DFT results

[r2SCAN] Fe2Ru3Ni3 (Pmmm, no. 47), +2.4% uniaxial deformation along [010]: density of states within about 0.2 eV of the Fermi level = 0.804 states/eV per atom, spin polarisation near the Fermi level = -3.71 %, largest spin moment on one atom = 2.899 μB